Simulation summary

crystal	space group	case	functional	remark	result
BaHOBr(010) surface	Pnma, #62	thickness t = 4.3 Å	SevenNet-l3i5 (machine-learned potential)	-	γ_surf 0.22 J/m²
Cu2Sb-type MnAlGe	P4/nmm	Ru substituting for Mn, 1 in 8	PBEsol	-	average DOS within approximately ±0.4 eV of the Fermi level 0.525 states/eV per atom; DOS spin polarization near EF -40.70 %; cell spin magnetic moment 12.3 Bohr magnetons; maximum spin magnetic moment on a single atom 1.906 Bohr magnetons
ordered GeS₀.₂₅Te₀.₇₅	Cm, #8	neutral oxygen in an interstitial position (Oᵢ), 32-atom host supercell, chemical potentials taken from the elemental phases	optB86b-vdW	doubtful: it includes the strain energy of another functional's geometry	formation energy E_f -0.87 eV
V5RhPt4	P4/mmm	Zn substituting for Pt (site 1 of 2), 25% Zn	PBEsol	-	average DOS within approximately ±0.4 eV of the Fermi level 0.845 states/eV per atom
Pd₂NiTe₆(101̄0) surface	P3̄1m, #162	thickness t = 11.9 Å	SOGGA	doubtful: it includes the strain energy of another functional's geometry	γ_surf 0.73 J/m²
Zr₂FeAl₃	P6₃/mmc, #194	-	PBEsol	not the ground state	average DOS within approximately ±0.4 eV of the Fermi level 0.956 states/eV per atom; DOS spin polarization near EF 4.02 %; maximum spin magnetic moment on a single atom 0.309 Bohr magnetons
Ga₅AlNP₅	Pm, #6	neutral phosphorus-on-gallium antisite (P_Ga) (site 1 of 5), 24-atom host supercell, chemical potentials taken from the elemental phases	PBEsol	-	formation energy E_f 2.29 eV
SrNi₂Si₂N	I4/mmm, #139	-	PET-OMat-S (machine-learned potential)	-	ΔEf -0.77 eV per atom
TiNbAlN	P6̄m2, #187	neutral nitrogen vacancy (V_N), periodic cell with 32 atoms	r²SCAN	-	average DOS within approximately ±0.4 eV of the Fermi level 0.456 states/eV per atom
Ca₂Au₃InAl₄	P4̄m2, #115	indium-site cadmium (Cd_In), 1 of 4 replaced	WC	doubtful: it includes the strain energy of another functional's geometry	substitutional energy 0.06 eV
Ga₂SnTe(110) surface	I4̄2d, #122	thickness t = 10.9 Å	HSE06	-	calculated bandgap 0.99 eV
Pt₃SeTe₅	P31m, #157	-	r²SCAN	-	ΔEf -0.43 eV per atom
BaPd₂Ga	R3̄m, #166	-	r²SCAN	-	average DOS within approximately ±0.2 eV of the Fermi level 0.456 states/eV per atom; average band velocity magnitude at EF 5.418 10⁵ m/s
Sr4Cu4Si3Ge5	Cm	-	PET-MAD-S 1.6 (machine-learned potential)	-	ΔEf -0.44 eV per atom
YInGeS₄	P2₁, #4	neutral indium vacancy (V_In), periodic cell with 28 atoms	PBEsol	-	mean radial displacement of the defect's first coordination shell (positive outward) 0.013 angstrom; displacement d_max of the most displaced host atom 0.436 angstrom
La2ScGe2	-	(100) film, about 8 Å thick (on the ordered crystal's own axes)	HSE06	-	WF 2.46 eV
ordered In₀.₂₅Al₀.₇₅P₀.₅As₀.₅	P4̄m2, #115	aluminum-site silicon (Si_Al) (next to 2 As and 2 P), 1 of 12 replaced	r2SCAN+rVV10	doubtful	cell spin magnetic moment 0.443 Bohr magnetons; maximum spin magnetic moment on a single atom 0.070 Bohr magnetons
CrSn4Se8	R-3m	-	LDA	doubtful: the run may have ended in a false, metastable or unconverged electronic or spin state	average DOS within approximately ±0.4 eV of the Fermi level 0.555 states/eV per atom; maximum spin magnetic moment on a single atom 0.000 Bohr magnetons
Nb₂PtGa₃(101̄0) surface	P6₃/mmc, #194	thickness t = 4.5 Å	r²SCAN	-	average DOS within approximately ±0.2 eV of the Fermi level 0.901 states/eV per atom
GaAl2N2P	P3m1	(11-20) surface, 5.0 Å film	r2SCAN+D3(BJ)	-	electron affinity χ 4.03 eV
CaMg₈Rh₄	C2/m, #12	neutral boron in an interstitial position (Bᵢ), periodic cell with 26 atoms	HSEsol	-	average DOS within approximately ±0.4 eV of the Fermi level 0.326 states/eV per atom
GeBiSbTe4	Pm	-	r2SCAN+rVV10	-	hole effective mass mh* harmonically averaged over directions 0.570 m_e
NiAuSn₂	Pmmn, #59	-	PBEsol	-	calculated bandgap 0.00 eV
PbSnSTe	P21/m	(010) surface, 4.3 Å film	r²SCAN	-	electron affinity χ 3.39 eV
MgAg₃	C2/m, #12	neutral magnesium-on-silver antisite (Mg_Ag) (site 3 of 3), 32-atom supercell, Ag-rich conditions	r²SCAN	-	formation energy E_f 0.43 eV
CsLiMnTe₂	I4̄m2, #119	manganese-site chromium (Cr_Mn), 1 of 5 replaced	HSE06	not the ground state	calculated occupied-unoccupied gap 1.273 eV; cell spin magnetic moment 24 Bohr magnetons; maximum spin magnetic moment on a single atom 4.638 Bohr magnetons
TiCu₂Al(101̄0) surface	P6₃/mmc, #194	thickness t = 3.5 Å	PBEsol	-	calculated bandgap 0.00 eV
Ti₂NbCu₁₂	I4/m, #87	-	r²SCAN	-	ΔEf -0.01 eV per atom
Y₂ScN₃(010) surface	Immm, #71	thickness t = 9.5 Å	HSE06	-	calculated direct band gap 1.162 eV
CaAl₂O₄	P2₁/m, #11	calcium-site zinc (Zn_Ca), 1 of 4 replaced	PET-OMat-S+D3(BJ) (machine-learned potential)	-	substitutional energy 4.72 eV
MgMoF₆	C2/m, #12	2D sheet, 1 ML	HSE06+D3	-	calculated bandgap 2.28 eV
FeAlGe(001) surface	P4/nmm, #129	thickness t = 10.9 Å	rev-vdW-DF2	doubtful: it includes the strain energy of another functional's geometry	γ_surf 1.59 J/m²